Calculated properties

formula; space group; method; remark; energy relative to the composition-weighted average of CsCl and CsBr in their P63/mmc forms [meV/atom]
Br2ClCs3; Cmcm, orthorhombic; HSE; doubtful: it includes the strain energy of another functional's geometry; 3.310